[PBEsol, with HSE06's band energies] Al2Te3 (space group Cc), carriers: holes: μh (best axis, full matrix elements) = 180 cm² V⁻¹ s⁻¹, p-type weighted mobility μp(md*/m0)^(3/2) = 49 cm² V⁻¹ s⁻¹, momentum scattering time of holes = 29 fs, p-type Seebeck coefficient magnitude predicted by that model for 10¹⁸ carriers/cm³ = 400 μV/K, acoustic-phonon share of the inverse hole mobility 1/μh (nearest 5%) = 10 %, hole density-of-states effective mass (HSE06 bands) = 0.62 mₑ
[PBEsol, with HSE06's band energies] monoclinic Cd3In2S6 (space group Cm), carriers: holes: μh (best axis, full matrix elements) = 27 cm² V⁻¹ s⁻¹, p-type weighted mobility μp(md*/m0)^(3/2) = 51 cm² V⁻¹ s⁻¹, momentum scattering time of holes = 7 fs, p-type Seebeck coefficient magnitude predicted by that model for 10¹⁸ carriers/cm³ = 570 μV/K, acoustic-phonon share of the inverse hole mobility 1/μh (nearest 5%) = 5 %, hole density-of-states effective mass (HSE06 bands) = 2.61 mₑ
[PBEsol, with HSE06's band energies] monoclinic magnesium wolframate, carriers: holes: μh (best axis, full matrix elements) = 5 cm² V⁻¹ s⁻¹, p-type weighted mobility μp(md*/m0)^(3/2) = 54 cm² V⁻¹ s⁻¹, momentum scattering time of holes = 7 fs, p-type Seebeck coefficient magnitude predicted by that model for 10¹⁸ carriers/cm³ = 670 μV/K, hole density-of-states effective mass (HSE06 bands) = 5.93 mₑ
[PBEsol, with HSE06's band energies] orthorhombic BaCaSn (space group Pnma): μh (best axis, full matrix elements) = 60 cm² V⁻¹ s⁻¹, p-type Seebeck coefficient magnitude predicted by that model for 10¹⁸ carriers/cm³ = 520 μV/K, hole density-of-states effective mass (HSE06 bands) = 1.59 mₑ, electron mobility weighted by the density-of-states effective mass to the power 3/2 = 57 cm² V⁻¹ s⁻¹, p-type weighted mobility μp(md*/m0)^(3/2) = 80 cm² V⁻¹ s⁻¹, ambipolar carrier mobility = 68.6 cm² V⁻¹ s⁻¹